Computed values

At the r2SCAN+rVV10 level, C2H6ClN5 in P2_12_12_1 shows a distance to the next valence band of 0.00 eV.
At the r2SCAN level, ClLaNb2O6 in Pnma shows a volume of 15.1 Å³/atom.
According to r2SCAN, MgNi2Pt9 in P4/mmm has a mean Bader charge (Mg) of 1.66 e, a mean Bader charge (Ni) of 0.55 e and a mean Bader charge (Pt) of -0.31 e.
At the r2SCAN+U level, F5K2NaOV in I4mm shows a hole mass (in the ab plane) of 9.3 m_e.